Within r²SCAN, ScMoN2 [P63/mmc] is found to have a density of 6.71 g/cc, a cohesive energy E<sub>c</sub> of 6.04 eV atom⁻¹ and a total density of states (TDOS) at E<sub>F</sub> of 0.76 per eV per atom.
CsMnP [P4/nmm] (transition: Néel) was studied in r²SCAN linear response, where its paramagnetic Curie temperature θ<sub>p</sub> from linear-response theory equals -2171 K and its energy width of the spin-wave dispersion from a linear-response (LR) calculation equals 127 meV.
Within a study of an altermagnet's splitting in HSE06 (with r²SCAN's k-mesh correction), monoclinic CuMg<sub>2</sub>O<sub>3</sub> [C2/c] (remark: from a coarse k-mesh) is found to have an average altermagnetic splitting ⟨ΔE⟩ from HSE06 of 0.091 eV.
Within r²SCAN, hexagonal GdCo<sub>3</sub>Ni<sub>2</sub> [P6/mmm] is found to have a site magnetic moment (max.) of 7.21 μB, a net magnetization of 0.20 T, a magnitude of the spin polarisation of the Fermi-level density of states of 74 % and an E(lowest non-FM order) − E(FM) of -45 meV per magnetic atom.